Computed values

With r2SCAN+rVV10, we obtain for trigonal Ba2PdBi6 (P-3m1) a ΔH_f of -0.5 eV atom⁻¹.
Calculations on monoclinic PbMnI4 (C2/m) with r2SCAN+U+rVV10 yield a ΔH_f of -0.8 eV atom⁻¹.
Calculations on hexagonal Cs3UCl8 (P63mc) with r2SCAN+U yield a ΔH_f of -2.1 eV atom⁻¹.
With r2SCAN, we obtain for rhombohedral Sc4Cu2GaAl (R-3m) a ΔH_f of -0.4 eV atom⁻¹.
Calculations on orthorhombic NbRh2Pd2 (Cmcm) with r2SCAN yield a ΔH_f of -0.4 eV atom⁻¹.
With r2SCAN, we obtain for orthorhombic Sc6Ni5Ga (Cmmm) a ΔH_f of -0.5 eV atom⁻¹.
With r2SCAN, we obtain for cubic NbFeRuSn (F-43m) a ΔH_f of -0.2 eV atom⁻¹.
With r2SCAN+U, we obtain for NiMn(PO4)2 (P21/m) a ΔH_f of -2.1 eV atom⁻¹.
Calculations on Cs2NpB2O7 (C2/c) with r2SCAN yield a ΔH_f of -2.7 eV atom⁻¹.
Calculations on tetragonal Hf2FePdCu2Al2 (P-4m2) with r2SCAN yield a ΔH_f of -0.4 eV atom⁻¹.
With r2SCAN+rVV10, we obtain for orthorhombic FrTbZnSe3 (Cmcm) a ΔH_f of -1.6 eV atom⁻¹.
Calculations on tetragonal LaPdIn4Ga2 (P4/mmm) with r2SCAN yield a ΔH_f of -0.5 eV atom⁻¹.
With r2SCAN+rVV10, we obtain for monoclinic C19H16AuClN2 (Cc) a ΔH_f of 0.0 eV atom⁻¹.
With r2SCAN, we obtain for BaY4Si5O17 (P21/m) a ΔH_f of -3.5 eV atom⁻¹.
Calculations on rhombohedral CaLa2ZrO6 (R3) with r2SCAN yield a ΔH_f of -3.6 eV atom⁻¹.
With r2SCAN+rVV10, we obtain for monoclinic HNO3 (P21/c) a ΔH_f of -0.5 eV atom⁻¹.